Computed values

HgMnSSe (space group P3m1), at the lattice parameters of HgZnSSe by DFT-PBEsol → mean Fermi velocity ⟨vF⟩ 2.098 10⁵ m/s, maximum local spin moment 4.208 Bohr magnetons
IrCo₂Al (space group Immm), uniaxially strained by -1% along [100] by DFT-PBEsol → mean Fermi velocity ⟨vF⟩ 2.309 10⁵ m/s, DOS spin polarization near EF -50.93 %, maximum local spin moment 1.527 Bohr magnetons, strain energy Es 0.775 meV/atom, longitudinal stress in uniaxial tension (+) or compression (−) -2.254 GPa